Calculations on gas-phase ligand exchange between RuHCl(CO)3 and BH3 to form RuH2(CO)3 and BH2Cl with ωB97M-V//ωB97X-D3(BJ) (remark: not checked against measurements) yield a reaction enthalpy ΔHr (298 K) of -7.6 kJ mol⁻¹, a Gibbs free energy of reaction at 100 °C and 1 bar of -13.7 kJ mol⁻¹, a Gibbs free energy of reaction at 200 °C and 1 bar of -15.6 kJ mol⁻¹, a Gibbs free energy of reaction at 300 °C and 1 bar of -17.5 kJ mol⁻¹ and a Gibbs free energy of reaction at 400 °C and 1 bar of -19.5 kJ mol⁻¹.
Calculations on a nearest-neighbor Fe_Ga–B_Ga pair in hexagonal GaN (most stable geometry for each charge state) with r2SCAN (remark: not checked against measurements) yield a (1+/0) CTL above the VBM of 0.08 eV, a d(ET − EV)/dp, +1/0 level of -28 meV/GPa and a shift per unit pressure of the (+1/0) trap depth measured from the conduction band edge, EC − ET of 64 meV/GPa.
With RPBE, we obtain for Zr diffusion along the Σ7 (21-30)[0001] symmetric tilt grain boundary in hcp Ru (remark: the same calculation in r2SCAN missed its lab check; may depend on the cell's width) an activation energy difference relative to bulk diffusion, along the easiest direction of -0.76 eV and a difference between grain-boundary and bulk activation energies plus segregation energy (lowest-barrier direction) of -2.78 eV.
Calculations on cleavage of Si-O in SiH(GeH3)2-OH by OH⁻ in water, SiH(GeH3)2-OH being a cluster model of SiGe (3 additional explicit water molecules, 1 M etchant, associative mechanism) with PBE0-D3(BJ)/SMD//B3LYP-D4 (remark: this method missed its lab check) yield a maximum Gibbs energy rise from the reactants or any minimum to a later transition state at 25 °C of 61.7 kJ mol⁻¹ and a decadic logarithm of the Eyring–Polanyi rate per bond in s⁻¹ at 25 °C with etchant at 1 mol dm⁻³ of 2.0.
With ωB97X-D3(BJ), we obtain for the product complex (PC) for the ligand exchange IrCl3(g) + SiH2Cl2(g) → IrHCl2(g) + SiHCl3(g) (2S+1 = 3) an entropy change from the isolated reactants at 298 K and 1 bar of -164.7 J/(mol K), a d(Ir–Cl) of the additional bond between the reactants of 2.73 angstrom, a Mayer bond index of the additional Ir–Cl bond joining the two reactants of 0.19, a sum of Hirshfeld atomic charges Σq over the fragment from reactant 1 of -0.25 e and a sum of atomic spin populations over the first reactant of 1.89.
Calculations on the band of the symmetric N-C stretch of CH3 bonded to N (one mode per cell) at the reacting site after the step Ge-H* + SiMe3(NMe2) → Ge-NMe2* + SiHMe3 on hydrogen-terminated germanium (100)-(2×1) with one hydrogen atom at each end of every dimer (cell area 1.3 nm²) with rev-vdW-DF2 (remark: not checked against measurements; the product may have lower forms) yield an infrared intensity per cell for polarization perpendicular to the surface of 18 km/mol.
With TASK, we obtain for the Si-site vacancy in the interface region of SiO2 on a 4H-SiC(1-100) substrate (depth 1.0 Å on the 4H-SiC side of interface 1, 3C+1O coordination) (remark: one site in one model; one charge is only metastable; the defect moves or rebonds away from this site; includes a wider rearrangement of the stack; not converged with the cell's size; the same calculation in HSE06 missed its lab check) an E(+3/+2) − EV in terms of the 4H-SiC valence band edge of -0.37 eV.
Calculations on substitutional Sc on one Si site 4.4 Å below the Si-terminated (112) surface of tetragonal MoSi2 with BEEF-vdW on rescaled rev-vdW-DF2 geometries (remark: the same calculation in rev-vdW-DF2 missed its lab check on pure metals) yield a ΔE_sub (Sc from Sc(s), Si to Si(s)) of 0.90 eV.
Calculations on a free-standing (010) nanofilm (thickness 1.24 nm) of orthorhombic TiSi2 (No. 70) (a < b < c, 18 atomic layers thick, both surfaces Si-terminated and cut 0.72 Å above the next Ti layer, ordered O adlayer of 4.9 atoms/nm² on the top surface, transport along [100] at 300 K) with r2SCAN (remark: not checked against measurements) yield a width-normalized ballistic conductance at ΔEF = -0.2 eV of 8.55 G₀/nm, a width-normalized ballistic conductance at ΔEF = -0.1 eV of 8.78 G₀/nm, a width-normalized ballistic conductance at ΔEF = +0.1 eV of 7.86 G₀/nm and a width-normalized ballistic conductance at ΔEF = +0.2 eV of 7.08 G₀/nm.
Calculations on a neutral Ga atom on In's site in InAs(111)B-2×2 free of foreign adsorbates (1.92 nm² surface cell) with r2SCAN+rVV10 (remark: this method missed its lab check) yield an E(layer 2) − E(layer 6) of -0.15 eV and a segregation energy to the 4th atomic layer from the 6th (negative = energetically favored) of 0.09 eV.
With r2SCAN+rVV10 on r2SCAN geometries, we obtain for an extra W atom in amorphous hydrogenated SiC (SiC:H) containing 42% H (charge state +1, EF at midgap, averaged over the lowest-energy site of each cell) (remark: not checked against measurements; the glass is a bond-switching model; an electronic state is unsure) an insertion energy relative to bulk W of 4.09 eV and a solution energy relative to a free tungsten atom of -4.27 eV.
With LAK on r2SCAN geometries, we obtain for a Ga atom (bonded to 4 O; 3.58 Å from the defect) at an O vacancy holding one H (charge +1; as H on metal; the missing O was bonded to 2 In and 1 Zn; nearest metals In at 2.0 Å, Zn at 2.1 Å, In at 2.1 Å, Zn at 2.9 Å and Ga at 3.6 Å) in a-In–Ga–Zn–O with cation ratio In:Ga:Zn = 2:1:2 (remark: such values missed their lab check; a learned potential made the glass) a ⁷¹Ga C_Q of 21.5 MHz.
With PBEsol ΔSCF on r2SCAN+rVV10 geometries, we obtain for a C atom (bonded to H, 2 C and Ru; one of 8 alike) of intact adsorbed RuCp2 on clean p(2×2)-reconstructed Si0.5Ge0.5(100) surface with asymmetric dimers (adsorbed at an areal density of 0.82/nm²) (remark: its lab check passed, but had no case like this; one random arrangement of the alloy; partly dissociated, with a bond stretched by over 18%; less sure, as electrons probably drifted into a level that the hole pulls down) an EB(C 1s) (adsorbate-free surface E_vac = 0, calibrated to one experimental line) of 290.07 eV.
With r2SCAN, we obtain for the O_Sb defect in B3 AlSb (q = +1, O displaced from the lattice site after relaxation) an O self-force constant along the softest principal axis of 2.8 eV/Å², an on-site IFC of O (intermediate axis) of 6.4 eV/Å² and an on-site IFC of O (stiffest axis) of 32.9 eV/Å².
With G0W0@ωB97X-D3(BJ)//ωB97X-D3(BJ), we obtain for gaseous SiF(NH2)3 (name: triaminofluorosilane) (remark: not checked against measurements) an electron binding energy of occupied level 13, numbered downward from the highest with degenerate levels taken together of 26.6 eV, an electron binding energy of occupied level 14, numbered downward from the highest with degenerate levels taken together of 27.4 eV and an electron binding energy of occupied level 15, numbered downward from the highest with degenerate levels taken together of 36.5 eV.
With r2SCAN-D4//ωB97X-D3(BJ), we obtain for the gas-phase dissociation Ga(NH2)(NHtBu)2 → Ga(NHtBu)2 + NH2 (remark: not checked against measurements) a 0 K bond dissociation energy of 3.50 eV.
Calculations on a regular Al-O bond near the interface of amorphous Al2O3 on β-Ga2O3(-201) (1.1 Å into the amorphous Al2O3 from interface 2, total charge 0, reaction: Al-O + H2 → Al-H + H-O) with HISS (remark: one path at one site in one model; not checked against measurements) yield a forward activation energy of 1.19 eV, a reverse reaction barrier of 0.09 eV and an energy difference between final and initial states, E_f − Ei of 1.10 eV.
With LAK ΔSCF on r2SCAN geometries, we obtain for an O atom (bonded to 1 Ti at 1.99 Å and 2 Hf at 2.00 to 2.21 Å; 3.2 Å from the defect's centre; 1.9 Å into the monoclinic HfO2(001) from the electrode's outer plane) at C on O's site (1.5 Å outside the electrode's outer plane) in a stack of Ti3AlC(001)/m-HfO2(001)/Ti3AlC(001) stack (remark: atoms' shifts narrowly missed their lab check; one small model of the interface; atoms move off their sites; the stack's own moments are left out; the shift's zero is unsure by a few tenths of an eV) an O 1s CLS vs. the average BE 3–5.5 Å from the metal in defect-free m-HfO2(001) of -1.16 eV.
With r2SCAN+rVV10, we obtain for a free-standing (001) film of 6 cation layers cut from θ (C2/m) Al2O3 (indexed on a 11.8 × 2.9 × 5.6 Å cell, 2×1 cell, with 3 H2O taken up on each face per 34 Å² cell) (remark: not checked against measurements; some molecules are loosely bound and turn easily; sensitive to the arrangement of H) an ionisation energy change ΔIE from the bare film (bulk band-edge reference, two-face average) of -2.98 eV.
With PBE0-D3(BJ) on r2SCAN+rVV10 geometries, we obtain for the reaction Si-CH3 + CH3OH → Si-OCH3 + CH4 of one molecule with one Si-CH3 bond in methyl-terminated OSG (SiCOH) with Me/Si = 1.0 (Si22C22O33H66 cell) (one site picked for a low-lying product, d(Si–C) = 1.85 Å, attacked Si bound to 3 O + 1 C, leaving C to 3 H + 1 Si, ∠Si–C–X = 111°, 111°, 112°) (remark: barely checked against measurements; the glass is a bond-switching model; probably about 0.2 eV too low, to judge by coupled cluster on molecules) a reaction barrier measured from the free molecule and the empty glass of 1.74 eV and an Ea (from the molecule's lowest state next to the bond) of 1.73 eV.
Calculations on the reaction AlH(CH3)2* → AlH(CH3)* + CH3* on Al-terminated RuAl(100) precovered with 2.5 (EtCp) per nm² (surface cell area 1.61 nm²) with optB88-vdW//rev-vdW-DF2 (remark: the same calculation in rev-vdW-DF2 missed its lab check on clean surfaces' barriers; the barrier may be too high, as the path starts above the reactants' lowest state; the layer rearranges into a higher form than its reference, and a lower one may exist; the search may have missed a lower arrangement of the layer; the barrier may be too low, as DFT didn't follow the whole path) yield an Ea,app (from the gas-phase reactant) of 0.24 eV.
Calculations on the etch step (*C)3CH + Cl(g) → (*C)3C• + HCl(g) (Cl• taking H) on C(111):H diamond surface, one H per top C atom (0.88 nm² surface cell) with rev-vdW-DF2//r2SCAN+rVV10 (remark: not checked against measurements; the gas has taken charge in one state, which semilocal DFT tends to put too low; without the halogen atom's spin-orbit coupling) yield an E_ads of the reactant prior to reaction (more negative = stronger binding) of -1.31 eV.
Calculations on the reactant complex of the gas-phase abstraction Nb((CH3)3CN)(N(CH3)2)3 + CH3 → Nb(CH3C(CH2)(CH3)N)(N(CH3)2)3 + CH4 (spin multiplicity 2) with ωB97X-D3(BJ) yield a length of the C–H bond that is cleaved in the reaction of 1.10 angstrom, a Mayer bond order of the C–H bond broken in the reaction of 0.96, a r_C–H (bond formed during the reaction) of 3.22 angstrom and a MBO of the C–H bond that forms in the reaction of 0.00.
With rev-vdW-DF2, we obtain for the reaction Ir(MeCp)(chd)* + H* → Ir(chd)* + MeCpH* on Ir(100) (MeCpH: 1-methylcyclopentadiene, chd: 1,3-cyclohexadiene) (remark: this method puts whole depositions too far uphill; an adsorbate's ring lies on the surface, and has nearly left its metal) a reaction energy E_rxn, non-interacting separate adsorbates of -0.40 eV.
With PBEsol ΔSCF on r2SCAN+rVV10 geometries, we obtain for a C atom (in C5H7O2; bonded to 3 H and C; one of 2 alike) of the adsorbed product of the step Cu(acac)2 → Cu(acac)* + acac* on pristine rhodium (111) substrate (adsorbed at an areal density of 1.01/nm²) (remark: not checked against measurements; the product may have lower forms) a XPS chemical shift of C 1s vs. C bonded to 4 H in CH4(g) (adsorbate-free surface work function added) of -1.50 eV.
With r2SCAN, we obtain for the C_O defect in monoclinic ZrO2 (No. 14) (on O bonded to 3 Zr at 2.09 Å on average, magnetization 2 μB per cell at charge +2 and 1 μB per cell at charge +1, not the lowest-energy form at charge +1) (remark: one charge is never the lowest (negative U); the spin is unsure; such barriers missed their lab check, and real ones can be far lower) an Eb (Marcus), electron capture, q = +2 of 0.21 eV.
Calculations on the etch step *MoCl3 + *Cl → MoCl4(g) (the Mo is an adatom, and takes Cl from the terrace) on Mo(110) with 5.4 Cl/nm² on the terrace (1.12 nm² surface cell) with RPBE//r2SCAN+rVV10 (remark: not checked against measurements; a structure isn't fully relaxed; its electronic state is in doubt) yield an activation energy Ea of 0.26 eV.
Calculations on W on Hf's site next to a vacancy of O in monoclinic HfO2 (P21/c) (charge 0, spin 1, on the O site with 4 Hf at a mean 2.20 Å, about C1 symmetry, nucleus: Hf with 7 O at 2.04 to 2.27 Å, 3.33 Å from the atom with the most spin) with r2SCAN on HSE06 geometries (remark: hardly checked against measurements for such a metal; the isotropic part lacks core polarization) yield an A_iso(¹⁷⁷Hf) of 5.98 MHz and a ¹⁷⁷Hf dipolar HFC A_dip (A∥ = A_iso + 2A_dip) of 0.25 MHz.
With rev-vdW-DF2, we obtain for the cleavage of AlI3* into AlI2* and I* on the (110) face of Al/Ni-terminated NiAl predosed with 2.4 acac per square nanometre (1.64 nm² cell, acac: acetylacetonate) (remark: the saddle has no imaginary mode on a rigid slab; DFT didn't follow the whole path) a length of the breaking Al-I bond in the transition state of 3.33 angstrom, a net atomic Bader charges summed over the adsorbate in the transition state of -0.22 e and an E_ZPE(TS) − E_ZPE(IS) of 0.00 eV.
With PBEsol, we obtain for Ru substituting for Ni at the coincidence interface of NiAl(110) with Ru(0001) (areal solute density 1/0.93 nm⁻², commensurate 8:15 surface cells, θ = 30°, ε(Ru) = -0.2%, -2.2%) (remark: not checked against measurements; an idealized interface, with no sites tried inside the Ru) a solute segregation energy to the energetically preferred site from a substitutional site in bulk NiAl (negative if bound) of -0.11 eV.
Calculations on a free-standing (110) film of 8 cation layers cut from monoclinic (P21/c) Hf0.5Zr0.5O2 (Hf and Zr in alternate planes, with 3 NH3 taken up on each face per 38 Å² cell) with r2SCAN+rVV10 (remark: not checked against measurements; some molecules are loosely bound and turn easily; sensitive to the arrangement of H) yield an average bond length d of NH2 with 2 cation neighbors on the higher-vacuum-level side of 2.27 angstrom, an average Bader charge q(NH2) at sites with 2 nearest-neighbour cations on the face of higher vacuum level of -0.62 e, a mean Bader charge of NH3 bound to no cations (at the face with the higher vacuum level) of 0.01 e, an average cation–NH3 bond length for NH3 coordinated to 1 cation on the higher-vacuum-level face of 2.32 angstrom, an average NH3 Bader charge on the termination with the higher vacuum level (species bound to 1 cation) of 0.06 e and an average metal–oxygen bond distance for O bonded to 3 cations on the side with the higher vacuum level of 2.11 angstrom.
With RPBE on r2SCAN geometries, we obtain for rhodium diffusion by exchange with a vacancy in trigonal W2C (No. 162) (W sublattice, paired with V_W, rich limits at the elemental references or the onset of spontaneous vacancy formation, other compounds not considered) (remark: the same calculation in r2SCAN missed its lab check; diffusion in real samples may be far faster) an activation energy of diffusion with equilibrium vacancies, W-rich of 4.00 eV and an activation energy of diffusion with equilibrium vacancies, C-rich of 3.95 eV.